{"formula": "CsNa3LiCa2Lu9O18", "sg": "No. 8", "xc": "r²SCAN", "magnetization M [μ_B/atom]": 0.00}
{"formula": "Hg6Ta3Pd2S6", "sg": "No. 150", "xc": "r²SCAN", "magnetization M [μ_B/atom]": 0.00}
{"formula": "Ba2Ge5Si3O18", "sg": "No. 174", "xc": "HSE", "magnetization M [μ_B/atom]": 0.00}
{"formula": "Li6Mg2Cd3ZnTe6Br6", "sg": "No. 6", "xc": "r²SCAN", "magnetization M [μ_B/atom]": 0.00}
{"formula": "Zr2Ni2Cu5", "sg": "No. 12", "xc": "GGA-PBEsol", "magnetization M [μ_B/atom]": 0.00}
{"formula": "SrY2Al2O7", "sg": "No. 139", "xc": "r2SCAN+rVV10", "magnetization M [μ_B/atom]": 0.00}
{"formula": "CuTiVO6", "sg": "No. 4", "xc": "r²SCAN", "magnetization M [μ_B/atom]": 0.00}
{"formula": "AlGe8", "sg": "No. 12", "xc": "r²SCAN", "magnetization M [μ_B/atom]": 0.00}
{"formula": "In2TeS2", "sg": "No. 109", "xc": "HSEsol", "magnetization M [μ_B/atom]": 0.00}
{"formula": "Sr39LaCu15HgO64", "sg": "No. 5", "xc": "r2SCAN+U", "magnetization M [μ_B/atom]": 0.00}
{"formula": "Sr9Bi2Te6", "sg": "C2/m", "xc": "r2SCAN+rVV10", "magnetization M [μ_B/atom]": 0.00}
{"formula": "gamma-Mg2GeO4", "xc": "r²SCAN", "magnetization M [μ_B/atom]": 0.00}
{"formula": "Ga3AsS3", "sg": "No. 31", "xc": "r²SCAN", "magnetization M [μ_B/atom]": 0.00}
{"formula": "BiZr31O64", "sg": "No. 8", "xc": "r²SCAN", "magnetization M [μ_B/atom]": 0.00}
{"formula": "Bi3GeVMoO12", "sg": "P2", "xc": "r²SCAN", "magnetization M [μ_B/atom]": 0.00}
{"formula": "Ba16PtW7O40", "sg": "Cm", "xc": "HSE", "remark": "the magnetic order is undecided", "magnetization M [μ_B/atom]": 0.03}
{"formula": "Sr3As2O6", "sg": "No. 161", "xc": "r²SCAN", "magnetization M [μ_B/atom]": 0.00}
{"formula": "Sr3CaO4", "sg": "No. 221", "xc": "r²SCAN", "magnetization M [μ_B/atom]": 0.00}
{"formula": "CaPdO2", "sg": "I41/amd", "xc": "r2SCANh", "magnetization M [μ_B/atom]": 0.00}
{"formula": "Sc2SiAs", "sg": "Cmcm", "xc": "r²SCAN", "magnetization M [μ_B/atom]": 0.00}
{"formula": "LiYGe", "sg": "No. 62", "xc": "r²SCAN", "magnetization M [μ_B/atom]": 0.00}
{"formula": "ZnSe", "sg": "No. 164", "xc": "r²SCAN", "magnetization M [μ_B/atom]": 0.00}
{"formula": "AgZr7S14", "sg": "No. 147", "xc": "r2SCAN+rVV10", "magnetization M [μ_B/atom]": 0.00}
{"formula": "Y4Zr3Ta4C8", "sg": "No. 12", "xc": "r²SCAN", "remark": "the magnetic order is undecided", "magnetization M [μ_B/atom]": 0.08}